| compound | space group | case | theory | remark | result |
|---|---|---|---|---|---|
| isolated Pd adatom on single-layer MoS2 | - | unreacted with the surface | rev-vdW-DF2 | the same calculation in r2SCAN+rVV10 missed its lab check | adatom binding energy Eb, free-atom reference (positive = bound) 2.34 eV |
| reaction [HfCl(OH)5]²⁻ + Cl⁻ + H⁺ ⇌ [HfCl2(OH)4]²⁻ + H2O in aqueous solution | - | - | r2SCAN-D4/SMD//B3LYP-D4 with 12 explicit outer waters | not checked against measurements, and ωB97M-V/SMD's mean absolute error on binding constants is 1.8 log units | log10(Keq) at T = 25 °C 0.1 |
| gas-phase dissociative ionization e⁻ + SiMe(NH2) → Si(NH2) + CH3⁺ + 2 e⁻ | - | - | B2GP-PLYP-D3(BJ)//ωB97X-D3(BJ) | not checked against measurements | thermochemical threshold at 0 K 12.80 eV |
| clean AlN(10-10) | - | surface Al atom (bonded to 3 N, and to F of the adsorbate; level with the adsorbate-free surface's top heavy atom; Al-N 1.82 to 2.05 Å, Al-adsorbate F 1.76 Å) beside intact adsorbed WF6, adsorbed at an areal density of 1.08/nm² | r2SCAN ΔSCF on r2SCAN+rVV10 geometries | its lab check passed, but had no case like this; partly dissociated, with a bond stretched by over 18%; at best metastable, as a reacted form is lower | XPS chemical shift of Al 2p3/2 from the substrate component 1.71 eV; Al 2p3/2 core-level shift excluding final-state screening, relative to the same line of the substrate 1.44 eV; final-state term of ΔEB(Al 2p3/2) relative to the substrate peak 0.27 eV |
| InGaZnO4 | P2/m | vacancy of In, Ga and Zn ordered in rows, charge 0, spin 1/2, on the In site with 6 O at a mean 2.19 Å, about C1 symmetry, nucleus: O with 1 O at 1.31 Å and 1 In at 2.41 Å, part of the defect and with the most spin | PBEsol on HSE06 geometries | the state is in doubt; the sign means little, as η is near 1 | ¹⁷O quadrupolar coupling constant CQ -13.6 MHz |
| methylated a-SiO2 slab modeling SiOCH, bearing 2.8 Si-CH3 groups and 1.4 OH groups per nm² | - | trimethoxy(propyl)silane adsorbed, simulation cell cross-section 1.45 nm² | transition-state theory on HSE06-D3(BJ)//r2SCAN+rVV10 | not checked against measurements; one patch of a glass that a learned potential made; the slab may have a lower form | Arrhenius E_des for intact molecular desorption at 250 °C 1.01 eV; log10[k_des,mol (s⁻¹)] at 150 °C 7.6; log10[k_des,mol (s⁻¹)] at 250 °C 9.9; log10[k_des,mol (s⁻¹)] at 350 °C 11.5; log10[k_des,mol (s⁻¹)] at 450 °C 12.6 |
| C–Pt pair (neutral atoms, isolated) | - | lowest state identified, atoms colliding head-on, vs. initial relative kinetic energy | scalar-relativistic Hartree-Fock | not checked against measurements; lacks spin-orbit coupling, which matters here | minimum interatomic separation R_min in a collision at 1 eV 1.396 Å; minimum interatomic separation R_min in a collision at 3 eV 1.332 Å; minimum interatomic separation R_min in a collision at 10 eV 1.208 Å; minimum interatomic separation R_min in a collision at 30 eV 1.048 Å; minimum interatomic separation R_min in a collision at 100 eV 0.844 Å |
| O at the coincidence interface of Cu(111) with N-terminated TiN(111) | - | one solute atom per 0.66 nm², matched at 4:3 surface cells, rotated by 30°, TiN strained by -2.4% and -2.4% | DFT-r2SCAN | not checked against measurements; an idealized interface, with no sites tried inside the TiN | ΔEFS of an interstitial solute, bulk Cu site to Cu fracture surface (negative if bound) -1.88 eV |